## Mg3Al (space group I4/mmm)
r2SCAN results
states at the Fermi level per eV per atom of its element (Al 3p): 0.58

## Cu2NiSe3 (space group Cc)
r2SCAN results
states at the Fermi level per eV per atom of its element (Cu 3d): 0.41
states at the Fermi level per eV per atom of its element (Ni 3d): 0.82
states at the Fermi level per eV per atom of its element (Se 4p): 0.66

## La3PtCu (space group C2/m)
r2SCAN results
states at the Fermi level per eV per atom of its element (La 5d): 1.01
states at the Fermi level per eV per atom of its element (La 4f): 0.099
states at the Fermi level per eV per atom of its element (Pt 5d): 0.15
states at the Fermi level per eV per atom of its element (Cu 3d): 0.068

## Sr3PdAg (space group P21/c)
r2SCAN results
states at the Fermi level per eV per atom of its element (Sr 4d): 0.59
states at the Fermi level per eV per atom of its element (Pd 4d): 0.088
states at the Fermi level per eV per atom of its element (Ag 4d): 0.024

## LaPd2Ga4 (space group Pnma)
r2SCAN results
states at the Fermi level per eV per atom of its element (La 5d): 0.57
states at the Fermi level per eV per atom of its element (La 4f): 0.098
states at the Fermi level per eV per atom of its element (Pd 4d): 0.17
states at the Fermi level per eV per atom of its element (Ga 4s): 0.041
states at the Fermi level per eV per atom of its element (Ga 4p): 0.29

## Y2Ni3IrP4 (space group P-4m2)
r2SCAN results
states at the Fermi level per eV per atom of its element (Y 4d): 0.34
states at the Fermi level per eV per atom of its element (Ni 3d): 0.45
states at the Fermi level per eV per atom of its element (Ir 5d): 0.90
states at the Fermi level per eV per atom of its element (P 3p): 0.22

## Fe2AlB2 (space group Cmmm)
r2SCAN results
states at the Fermi level per eV per atom of its element (Fe 3d): 0.19
states at the Fermi level per eV per atom of its element (Al 3p): 0.068
states at the Fermi level per eV per atom of its element (B 2p): 0.081

## NiHf4S8 (space group C2/m)
r2SCAN results
states at the Fermi level per eV per atom of its element (Ni 3d): 0.99
states at the Fermi level per eV per atom of its element (Hf 5d): 0.39
states at the Fermi level per eV per atom of its element (S 3p): 0.066

## YMnSi (space group P4/nmm)
r2SCAN results
states at the Fermi level per eV per atom of its element (Y 4d): 0.45
states at the Fermi level per eV per atom of its element (Mn 3d): 0.48
states at the Fermi level per eV per atom of its element (Si 3p): 0.095

## Ba4GaNb3O12 (space group Im-3m)
r2SCAN results
states at the Fermi level per eV per atom of its element (Ba 5d): 0.036
states at the Fermi level per eV per atom of its element (Ga 4s): 0.003
states at the Fermi level per eV per atom of its element (Ga 4p): 0.007
states at the Fermi level per eV per atom of its element (Nb 4d): 1.19
states at the Fermi level per eV per atom of its element (O 2p): 0.080

## Sr2IrB10 (space group Pbam)
r2SCAN results
states at the Fermi level per eV per atom of its element (Sr 4d): 0.10
states at the Fermi level per eV per atom of its element (Ir 5d): 0.44
states at the Fermi level per eV per atom of its element (B 2p): 0.17

## LaMn2Ir3 (space group P6/mmm)
r2SCAN results
states at the Fermi level per eV per atom of its element (La 5d): 0.22
states at the Fermi level per eV per atom of its element (La 4f): 0.082
states at the Fermi level per eV per atom of its element (Mn 3d): 0.45
states at the Fermi level per eV per atom of its element (Ir 5d): 0.53

## Fe4NiPt5 (space group P4/mmm)
r2SCAN results
states at the Fermi level per eV per atom of its element (Fe 3d): 0.79
states at the Fermi level per eV per atom of its element (Ni 3d): 2.01
states at the Fermi level per eV per atom of its element (Pt 5d): 0.33

## La2Ru3 (space group Fdd2)
r2SCAN results
states at the Fermi level per eV per atom of its element (La 5d): 0.27
states at the Fermi level per eV per atom of its element (La 4f): 0.033
states at the Fermi level per eV per atom of its element (Ru 4d): 0.45

## Y3RhPd2In3 (space group P-62m)
r2SCAN results
states at the Fermi level per eV per atom of its element (Y 4d): 1.09
states at the Fermi level per eV per atom of its element (Rh 4d): 0.60
states at the Fermi level per eV per atom of its element (Pd 4d): 0.16
states at the Fermi level per eV per atom of its element (In 5s): 0.027
states at the Fermi level per eV per atom of its element (In 5p): 0.76

## La3Ag4In4 (space group Immm)
r2SCAN results
states at the Fermi level per eV per atom of its element (La 5d): 1.32
states at the Fermi level per eV per atom of its element (La 4f): 0.11
states at the Fermi level per eV per atom of its element (Ag 4d): 0.055
states at the Fermi level per eV per atom of its element (In 5s): 0.033
states at the Fermi level per eV per atom of its element (In 5p): 0.42